DFT results

Within r2SCAN+rVV10, LiRh4In5 (P4/m) is found to have a formation energy of -0.49 eV per atom.
Within a learned potential, on a structure that the potential relaxed and DFT didn't, WNiIr (Ama2) is found to have a volume by a learned potential, on a structure that it relaxed and DFT didn't of 13.40 Å³ per atom, a formation energy by a learned potential, on a structure that it relaxed and DFT didn't of -0.181 eV per atom and an energy above rivals by a learned potential, on a structure that it relaxed and DFT didn't of 59 meV per atom.